At the LDA level, trigonal Ge2TeSe3 [P-3m1, trigonal] shows a density of states within about 0.4 eV of the Fermi energy of 0.501 states/eV per atom and an ω_max(Γ) of the simulation cell of 213.6 cm-1.

At the PBEsol level, orthorhombic Cu2ZrGe2 [Fmmm, orthorhombic] (remark: doubtful: it relaxed to a cell whose proportions differ from the given one's by over 8%) shows a density of states within about 0.4 eV of the Fermi energy of 0.318 states/eV per atom and an ω_max(Γ) of the simulation cell of 316.1 cm-1.

According to LDA, triclinic AlWS3O [P-1, triclinic] has a density of states within about 0.4 eV of the Fermi energy of 0.346 states/eV per atom.

According to PBEsol, orthorhombic P2S2Se [Immm, orthorhombic] has a density of states within about 0.4 eV of the Fermi energy of 0.300 states/eV per atom and an ω_max(Γ) of the simulation cell of 361.7 cm-1.

At the PBEsol level, tetragonal InYLa2N [P4/mmm, tetragonal] shows a density of states within about 0.4 eV of the Fermi energy of 0.518 states/eV per atom, a polycrystalline shear modulus in the Voigt-Reuss-Hill approximation of 49.78 GPa, an E_Hill of 123.2 GPa, an ω_max(Γ) of the simulation cell of 348.1 cm-1, a Poisson's ratio (Voigt–Reuss–Hill average) of 0.237 and a speed of sound (longitudinal, polycrystalline) of 4.649 km s⁻¹.

According to PBEsol, orthorhombic TiHf4Sc [Amm2, orthorhombic] has a density of states within about 0.4 eV of the Fermi energy of 0.928 states/eV per atom, a polycrystalline shear modulus in the Voigt-Reuss-Hill approximation of 57.01 GPa, an E_Hill of 144.3 GPa, an ω_max(Γ) of the simulation cell of 227.8 cm-1, an energy of mixing ΔE_mix (reference states: ScTi5 and ScHf5, both in space group P-62m) of 15.47 meV atom⁻¹ and a Poisson's ratio (Voigt–Reuss–Hill average) of 0.266.

At the LDA level, cubic Fe2LaSrO6 [Fm-3m, cubic] shows a density of states within about 0.4 eV of the Fermi energy of 0.400 states/eV per atom, a spin polarization near EF of -55.73 % and a largest single-site spin moment (m_max) of 2.609 Bohr magnetons.

According to HSE06, trigonal TaVCN [P31m, trigonal] has a density of states within about 0.4 eV of the Fermi energy of 0.295 states/eV per atom.